Computed values

rev-vdW-DF2 gives CO adsorbed on the Si-terminated (011) surface of MnP-type RhSi (axes b < a < c) with 2.5 Cl per nm² adsorbed beforehand (supercell area of 1.58 nm²) a d_min(C–Rh), adsorbate C to surface Rh of 2.00 angstrom and an internal C-O bond length of the adsorbate of 1.17 angstrom.

ωB97M-V/SMD//B3LYP-D4 with 12 explicit outer waters gives the reaction [Ti(H2O)6]³⁺ + C5H7O2⁻ ⇌ [Ti(C5H7O2)(H2O)4]²⁺ + 2 H2O in aqueous solution (ligand, in any protonation state: acetylacetonate) (remark: this method missed its lab check; the method's mean absolute error on like measurements is 2.5 log units) a log10 K_assoc at T = 25 °C of 14.3 and a standard reaction free energy ΔG° at 25 °C of -81.4 kJ mol⁻¹.

r2SCAN predicts that a Ga atom (bonded to 4 O; 2.76 Å from the defect) at interstitial H (charge -1; as a hydroxyl; nearest metals Ga at 2.4 Å, Zn at 2.5 Å, Ga at 2.8 Å, In at 2.8 Å and Zn at 3.0 Å) in amorphous In-Ga-Zn-O (In:Ga:Zn = 1:4:1) (remark: such values missed their lab check; a learned potential made the glass; metals trap two of the electrons, and in HSE06 such forms are almost never as stable as charge +1) has a ⁷¹Ga quadrupole coupling constant (C_Q) of 19.2 MHz and an asymmetry parameter η of the electric field gradient tensor of 0.47.

PBEsol ΔSCF on HSE06 geometries gives a Si atom (bonded to 2 O at 1.62 to 1.63 Å and 2 Si at 2.37 to 2.42 Å; bonded to the added O; 0.9 Å into the Si from the interface) at a regular Si-Si bond with added O (charge 0; 0.9 Å into the Si from the interface) in a stack of Si(001)–Si4O5N2 interface (remark: atoms' shifts narrowly missed their lab check; one small model of the interface; the frozen core made Si's shifts 12% too large in test molecules) a Si 2p core-level shift relative to the mean binding energy inside defect-free Si of 1.67 eV, an initial-state component of the Si 2p binding-energy shift, referenced to the average peak position inside the pristine silicon of 1.03 eV and a final-state component of the Si 2p CLS (vs. defect-free Si interior average) of 0.64 eV.

r2SCAN predicts that B on Al's site next to Be on Al's site in wurtzite AlN (P63mc) (in its lowest form at each charge) (remark: not checked against measurements) has a P_min (q = -1, EF at VBM), lowest principal value of the elastic dipole tensor Pij (P > 0 for expansion) of -23.4 eV, a median eigenvalue of Pij for q = -1 and EF = Ev (positive = lattice expansion) of -15.6 eV and an elastic dipole tensor, max. principal value (q = -1, EF at VBM, > 0 for expansion) of -13.9 eV.

RPBE ΔSCF on r2SCAN+rVV10 geometries predicts that a Si atom (bonded to 3 H and N, and to 2 Ni of the surface) of intact adsorbed SiH3(NEt2) on bare NiSi(010), in the setting Pnma, whose b is the shortest axis (coverage 0.89 per nm²) (remark: not checked against measurements; the thin slab distorts; the surface is metastable, as it has a lower form) has a core-level Si 2p3/2 binding-energy shift (relative to Si bonded to 3 H and N in gaseous SiH3(NEt2), after adding the adsorbate-free surface's work function) of -0.96 eV.

PBEsol on r2SCAN+rVV10 geometries predicts that a polar orthorhombic HfO2(111) thin film (space group Pca2_1) with silver (111) top and bottom electrodes shorted together (single-domain slab with 6 cation planes, fcc silver strained to fit it, atomically abrupt interfaces, polarization measured from the cubic fluorite structure) (remark: not checked against measurements; the electrode is strained by up to 7.0%; an electrode reconstructed) has an electric field across the film thickness (negative when opposing the polarisation) of -4.0 MV/cm.

r2SCAN on r2SCAN+rVV10 geometries predicts that a Si atom (bonded to 3 H and N; one of 2 alike) of intact adsorbed trisilylamine on hydroxyl-covered monoclinic ZrO2(-111) with a bridging OH density of 4.5 × 10¹⁴ cm⁻² (surface coverage 0.75 nm⁻²) has a ground-state QTAIM charge of Si of 2.75 e, a Bader atomic charge q(Si) in the core-hole final state, hole charge counted of 2.04 e, a Bader electrons gained by the adsorbate upon core-hole creation (overestimates the charge transfer) of 0.20 and a range (max − min) of Si 2p3/2 shifts over like atoms in the initial-state approximation of 0.05 eV.

r2SCAN+rVV10 gives the band of the bend of CH bonded to two C and Ru (the 2nd highest in wavenumber of 5 such; one mode per cell) at the reacting site before the step O-Ru(C5H5)* + HCOOH → O-Ru(O2CH)* + CpH (earlier: RuCp2 binds at O-H and loses Cp as CpH) on Q³ α-cristobalite SiO2(101) surface (4.9 SiOH nm⁻²) (1.6 nm² surface cell) (remark: such values missed their lab check in r2SCAN+rVV10) a wave number (harmonic) of 1257 cm⁻¹ and a harmonic wavenumber after deuteration (H → D) of 986 cm⁻¹.

HSE06 on r2SCAN geometries gives an O atom (bonded to 4 In at 2.09 to 2.39 Å) in In2O3 in the amorphous phase (quenched sample no. 5, free of defects) (remark: such values missed their lab check; a learned potential made the glass) a NQCC C_Q for ¹⁷O of 3.94 MHz.

HSE06 predicts that La on Hf's site next to interstitial Li in monoclinic HfO2 (P21/c) (charge +1, spin 1/2, about C1 symmetry, nucleus: Hf with 7 O at 1.99 to 2.26 Å, 2.23 Å from the atom with the most spin) has an integrated spin magnetization in the atom's Voronoi volume of -0.013 electrons, a l = 0 projected spin population in the atom's PAW sphere of -0.001 electrons, a net p-electron spin within the atom's projector augmented-wave sphere of -0.001 electrons and an atomic d spin population ρd (PAW sphere) of -0.013 electrons.

rev-vdW-DF2 predicts that the reaction CH3N(CH3)CH2CHNCH2* → CH3N(CH3)CH2CHNCH* + H* on Al-terminated NiAl(100) has a stretched C-H bond length in the TS geometry (bond breaking) of 1.65 angstrom, a ν‡ (magnitude of the imaginary frequency, fixed slab) of 699 cm⁻¹, a net atomic Bader charges summed over the adsorbate in the transition state of -2.40 e and a ΔZPE‡ (forward) of -0.13 eV.

optB88-vdW//rev-vdW-DF2 gives (CH3)2NNH2* → CH3N(CH2)NH2* + H* on Ru(0001) with 1.3 2,4-dimethylpentadienyl ligands per nm² preadsorbed (1.59 nm² cell, dmpd: 2,4-dimethylpentadienyl) (remark: the same calculation in rev-vdW-DF2 missed its lab check on clean surfaces' barriers) an Ea from the adsorbed reactant of 0.77 eV.

DD-PBE0 on HSE06 geometries predicts that P on Si's site next to Sc on Si's site in 4H-SiC (P63mc) (4H polytype, charge +1, spin 1/2, on the quasi-cubic site of Si and the quasi-cubic site of Si, about C1 symmetry, nucleus: Si with 4 C at 1.86 to 1.88 Å, 1.86 Å from the atom with the most spin) has an integrated spin magnetization in the atom's Voronoi volume of 0.001 electrons.

PBE0-D3(BJ) on r2SCAN+rVV10 geometries predicts that the reaction Se-Se + HCl → Se-Cl + H-Se of one molecule with one Se-Se bond in As2Se3 glass (for the bond with the lowest-energy transition state found) (remark: barely checked against measurements; a learned potential made the glass; probably about 0.2 eV too low, to judge by coupled cluster on molecules) has an ETS − E(lowest state of the molecule beside the bond) of 0.67 eV.

r2SCAN gives K migration by the vacancy mechanism in Re (P63/mmc) (on Re's site, paired with a vacancy of Re) (remark: this method missed its lab check on differences between solutes; may not be converged with the cell's size) an Ea for diffusion, equilibrium cv of 3.68 eV and an extrinsic diffusion activation energy (fixed vacancy concentration) of 0.42 eV.

r2SCAN on r2SCAN+rVV10 geometries gives a surface O atom (bonded to Ti, and to Ti of the adsorbate; 0.1 Å below the adsorbate-free surface's top heavy atom; one of 2 alike) beside the adsorbed product of the step (O)2Ti(OiPr)2* + H2O → (O)2Ti(OH)(OiPr)* + iPrOH (earlier: Ti(OiPr)4 binds at O-H and loses OiPr as iPrOH, then the grafted group loses OiPr as iPrOH to another O-H) on OH-terminated anatase TiO2(001) (4.7 terminal OH nm⁻²) (surface coverage 0.78 nm⁻²) (remark: the real surface's full reconstruction is left out; the product may have lower forms) a ground-state QTAIM charge of O of -1.10 e and a Bader atomic charge q(O) in the core-hole final state, hole charge counted of -0.69 e.

HSE06 on r2SCAN geometries predicts that interstitial Zn at the perfect screw dislocation in GaAs (F-43m) (Burgers vector 1/2⟨110⟩, line along ⟨110⟩, core structure: glide set, reconstructed with a double period, one defect per 16.0 Å of line) (remark: not checked against measurements) has a most stable charge state at the dislocation core with the Fermi level at mid-gap of 0.00 e, a most stable charge state in the bulk with the Fermi level at mid-gap of 2 e and a +2/0 charge-state transition energy in the bulk crystal, away from the dislocation, referenced to the bulk valence band edge of 0.78 eV.

BEEF-vdW on rev-vdW-DF2 geometries predicts that an ordered monolayer of the phosphonic acid C6H7O3P (R-PO(OH)2 → RPO3H* + H*, R = phenyl, H* on a surface anion) on bare tetragonal SrTiO3(001), SrO-ended (3.3 molecules per nm², 1 per cell) (remark: not checked against measurements; protons moved, so the layer isn't quite the equation's product) has a SAM formation energy per molecule vs the unfunctionalized surface and gas-phase precursor (negative if exothermic) of -2.75 eV.

r2SCAN gives an O atom (bonded to 2 In and 2 Zn at 1.97 to 2.21 Å) in amorphous In-Ga-Zn oxide (In:Ga:Zn = 2:3:1) (defect-free, quenched sample 6) (remark: such values missed their lab check; a learned potential made the glass) a NQCC C_Q for ¹⁷O of -2.24 MHz and an asymmetry parameter η of the electric field gradient tensor of 0.71.

HSE06 on r2SCAN+rVV10 geometries predicts that chromium-doped GaN, hexagonal BN-like polymorph with planarity enforced, 25% cation-site doping (no applied stress, one SQS realization with cell contents Ga36Cr12N48) (remark: not checked against measurements; a structure has almost no gap, so the k-mesh may be too coarse; an electronic state is unsure) has an energy relative to the wurtzite phase of 245.8 meV per formula unit.

HSE06 on r2SCAN geometries predicts that an O atom (bonded to 1 In and 2 Zn; 3.28 Å from the defect) at an O vacancy (charge 0; the missing O was bonded to 1 Ga and 3 Zn; nearest metals Ga at 1.6 Å, Zn at 1.7 Å, Zn at 1.9 Å, Zn at 2.4 Å and Zn at 3.4 Å) in amorphous In-Ga-Zn-O (In:Ga:Zn = 2:1:3) (remark: such values missed their lab check; a learned potential made the glass) has a NQCC C_Q for ¹⁷O of 5.98 MHz.

r2SCAN+rVV10 predicts that a shorted capacitor of polar (Pca21) Hf0.5Zr0.5O2 (001) on Ti-ended TiN(111) and under Ir(111) (8 cation planes thick, ordered alloy, rock-salt TiN and fcc Ir strained to fit the film, abrupt single-domain model, polarization counted from cubic fluorite, polarized away from the top interface, at the interface that the polarization points away from) (remark: not checked against measurements; the top electrode is strained by up to 6.9%; the film became distorted at an interface) has an area-normalised count of contacts from film oxygen to electrode iridium of 7.6 per nm², a shortest O(film)–Ir(electrode) distance of 1.99 angstrom, an average length of interfacial contacts between O atoms of the film and Ir atoms of the electrode of 1.99 angstrom, an area-normalised count of contacts from film zirconium to electrode iridium of 11.4 per nm², a shortest Zr(film)–Ir(electrode) distance of 3.22 angstrom and an average length of interfacial contacts between Zr atoms of the film and Ir atoms of the electrode of 3.44 angstrom.

HSE06-D3(BJ) on r2SCAN+rVV10 geometries predicts that one sulfur atom on free-standing monolayer hexagonal BN with a B monovacancy whose 3 surrounding atoms are replaced by O (remark: r2SCAN+rVV10 missed the one such barrier measured; bonds of the sheet break open; partly strain, at r2SCAN+rVV10's lattice constant) has a transition-state energy for permeation relative to the free atom of 1.73 eV and a relative energy of the penetration transition state, pristine-sheet adatom reference of 2.50 eV.

r2SCAN+rVV10 gives a shorted metal-ferroelectric-metal structure of Pca2_1 ZrO2(001) with W(110) as top and bottom electrodes (8 cation planes thick, bcc W strained to fit the film, abrupt single-domain model, polarization counted from cubic fluorite, with 1/2 H added for each outermost cation at its top interface, polarized toward the top interface) (remark: the same calculation in HSE06 missed its lab check) an EC − EF at the interface that the polarisation points away from of 1.57 eV, a conduction-band offset from the electrode Fermi level (P toward the interface) of 1.72 eV, a hole barrier height for polarization directed away from the interface of 2.84 eV and a Φp (P pointing toward the interface) of 2.70 eV.

B2GP-PLYP-D3(BJ)//ωB97X-D3(BJ) predicts that the gas-phase dissociative ionization e⁻ + HfEt(NMe2) → HfEt + NMe2⁺ (rearranged) + 2 e⁻ (remark: not checked against measurements; the spin-orbit correction may lower a closed shell slightly too much) has an Eth (thermochemical, 0 K) of 9.85 eV.

LAK on r2SCAN geometries gives a Zn atom (neighbours O at 1.92 and 1.94 Å; H at 1.53 Å; nearest metal Zn at 2.87 Å; 1.53 Å from the defect) at an O vacancy with one H 3.0 Å away (charge -1; as H on metal; the missing O was bonded to 2 In and 1 Zn; the metals nearest to the vacant site are In at 1.4 Å, In at 2.4 Å, Zn at 2.6 Å, Ga at 3.1 Å and In at 3.7 Å) in amorphous InGaZnO4 of low density (4.75 g/cm³) (remark: such values missed their lab check; a learned potential made the glass; metals trap two of the electrons, and in HSE06 such forms are almost never as stable as charge +1) a C_Q(⁶⁷Zn) of 52.0 MHz and an asymmetry parameter η of the electric field gradient tensor of 0.60.

harmonic transition-state theory on optB88-vdW//rev-vdW-DF2 predicts that the elementary step Al(CH3)3* → Al(CH3)2* + CH3* on Mo(110) at an Cl precoverage of 5.3 nm⁻² (supercell area of 1.12 nm²) (remark: the same calculation in rev-vdW-DF2 missed its lab check on clean surfaces' barriers; the layer rearranges into a higher form than its reference, and a lower one may exist; may be too fast, as any rise to the separated fragments isn't counted) has a log10 of the reactive uptake coefficient at 300 °C, excluding site blocking by the layer of 0.0.

r2SCAN+rVV10 predicts that the reaction CH3* → CH2* + H* (decomposition of an adsorbed fragment; the group's H moves to a surface N atom that is three or more bonds from its site, and its C atom bonds to a surface In atom that is two bonds from its site) at two bonded surface atoms (In-CH3 and N-H) on otherwise uncovered (10-10) surface of InN (1.61 nm² supercell) has a H-N bond length of the newly formed bond in the product of 1.02 angstrom and a C-In bond length of the newly formed bond in the product of 2.25 angstrom.

r2SCAN ΔSCF gives the nitrogen-hafnium pair (N_O–Hf_La) in hexagonal lanthanum oxide (P-3m1) (charge -2, on the O site with 4 La at 2.37 to 2.45 Å, atom: O with 1 Hf at 2.23 Å, 4 La at 2.75 to 2.80 Å and 2 O at 2.81 Å, 2.2 Å from the defect) (remark: such values missed their lab check) an O 1s binding energy shift with respect to the corresponding site in the pristine bulk of 0.02 eV, an O 1s BE shift referenced to the mean over O sites in the pristine host of -0.24 eV, an initial-state O 1s binding-energy shift with respect to the corresponding site in the pristine crystal of -0.02 eV and a core-hole screening component of the oxygen 1s XPS chemical shift vs. the same crystallographic site in the defect-free crystal of 0.04 eV.

r2SCAN+rVV10//rev-vdW-DF2 predicts that WOCl4 adsorbed on Si-terminated tetragonal WSi2(112) precovered with 5.6 I per nm² (1.24 nm² cell) (remark: the same calculation in rev-vdW-DF2 missed its lab check on clean surfaces; the surface itself rearranges; the layer rearranges into a higher form than its reference, and a lower one may exist; an adsorbed state may be short-lived; the layer has a lower arrangement that the search missed; may include a further rebuilding of the surface; the clean surface was searched harder than the layer; it binds differently on the clean surface) has a change in adsorption energy relative to the clean surface (positive = weaker binding) of 1.55 eV.

LAK on r2SCAN geometries predicts that a Ga atom (bonded to 4 O; 1.70 Å from the defect) at an O vacancy (charge +2; the missing O was bonded to 3 Ga; nearest metals Ga at 1.7 Å, Ga at 2.1 Å, Ga at 2.2 Å, Ga at 2.5 Å and Ga at 3.3 Å) in amorphous indium gallium oxide with an atomic In:Ga ratio of 1:5 (remark: such values missed their lab check; a learned potential made the glass; the sign means little, as η is near 1) has a ⁷¹Ga quadrupole coupling constant (C_Q) of 13.0 MHz.